According to PBEsol on r2SCAN geometries, the recoil ejection of Cl from the surface of (2×1)-reconstructed Si(100) surface with one H per dimer atom, to which 1.7 HCl per nm² are then added (PKA: outermost Cl with 1 Cl–Si bond to the surface, direction: outward normal, cell: 1.18 nm², temperature: 0 K) (remark: the same calculation in r2SCAN missed its lab check on differences between elements' cohesive energies) has an energy to remove a neutral Cl atom to infinity without relaxation of 4.37 eV.